Computed values

crystal; symmetry; case; theory; V/N [Å³/atom]
NbW2Mo8; C2/m; +1.2% biaxial strain in the (001) plane; r²SCAN; 16.1
Si3As4; P-43m, #215; -4.5% axial strain in the [111] direction; GGA-PBEsol; 20.7
Ta3NbW2Pt2; Pmm2; -; GGA-PBEsol; 16.5
CaSnSeO6; P312, #149; -; GGA-PBEsol; 12.7
Ba2La2S5; Ima2, #46; -; PET-OMAD-S (machine-learned potential); 32.0
HfVSe3Te; P3m1; -; rVV10; 24.9
USn; R-3m, #166; +0.8% axial strain in the [0001] direction; r²SCAN; 24.0
ordered SrAl1.5Ga0.5Se4; Pm, #6; -; r²SCAN; 27.2
Zr2Nb2Ge3; C2/m, #12; -; r²SCAN; 18.5
V5Cr3; P4/mmm, #123; -; PET-OMat-S (machine-learned potential); 12.6
Cu2HgIn2Se5; Cm, #8; -; GGA-PBEsol; 25.0
YTi3N4; P63/mmc, #194; -; GGA-PBEsol; 10.3